Simulation summary

With HSE06 at r²SCAN's lattice, we obtain for the O(N)-V(Al) complex in wurtzite AlN (-1 charge state, slightly distorted from Cs to C1 symmetry) an average O–Al bond length over 3 bonds to the defect O of 1.822 angstrom.